Simulation summary

LAK on r2SCAN geometries gives an In atom (bonded to 6 O; 2.66 Å from the defect) at interstitial H (charge -1; as H on metal; nearest metals Zn at 1.6 Å, Zn at 2.0 Å, In at 2.7 Å, Ga at 2.8 Å and Zn at 3.1 Å) in amorphous phase of InGaZnO4 (270 K/ps quench) (remark: such values missed their lab check, which had only other elements; a learned potential made the glass; usually not the lowest form at this charge; includes a lasting rearrangement of the glass) a C_Q (e²qQ/h) of ¹¹⁵In of -251 MHz.